Calculated properties

| Compound | Case | Theory | Integrated spin magnetization in the atom's Voronoi volume [electrons] | l = 0 projected spin population in the atom's PAW sphere [electrons] | Integrated p spin density inside the atomic PAW sphere [electrons] | Atomic d spin population ρd (PAW sphere) [electrons] |
|---|---|---|---|---|---|---|
| Si | Zn on a lattice site neighboring Fe at an interstitial site, charge -1, spin 3/2, about C3v symmetry, nucleus: Si with 4 Si at 2.34 to 2.39 Å and 1 Fe at 2.46 Å, 2.46 Å from the atom with the most spin, mean of 3 alike | hybrid DFT (HSE06) | 0.026 | 0.001 | 0.015 | -0.003 |